PBEsol gives intergranular diffusion of N in fcc Ir along the (321)[-111] symmetric tilt CSL boundary (Σ7) (remark: the same calculation in r2SCAN missed its lab check) a diffusion barrier of interstitial N along [-111] of 0.90 eV and a diffusion barrier of interstitial N along [1-45] of 1.14 eV.